Ca2SrBaSb2O (I4mm), at 300 K; r2SCAN+rVV10; median velocity of phonons carrying heat along the best-conducting direction 2.1 km s⁻¹; median τ_ph (heat carriers, highest-κ direction) 14 ps
MgB2C2 (Pnnm), at 600 K; DFT (r2SCAN); median velocity of phonons carrying heat along the best-conducting direction 7.1 km s⁻¹; median τ_ph (heat carriers, highest-κ direction) 1.0 ps